## B11 TiCu, (100) face, 7.8 Å slab
r²SCAN results
density of states within about 0.2 eV of the Fermi energy: 0.864 states/eV per atom

## WAs2 in C2/m, (100) face, 8.0 Å slab
CHGNet 0.3.0 (machine-learned potential) results
E_surf: 0.6 J m⁻²